First-principles data

Q: What does r2SCAN + dilute-defect thermodynamics give for WSi2 (space group I4/mmm) (0.2 at.% excess Si) (remark: this method missed its lab check on diffusion in compounds; a lower path may exist; may not be converged with the cell's size)?
A: The Q$_{eff}$ ∥ c (300 °C, Si antisite-vacancy pair, formation + migration) is 7.58 eV and the effective diffusion activation energy, interstitial W, c direction, 300 °C, including formation and migration contributions is 14.85 eV.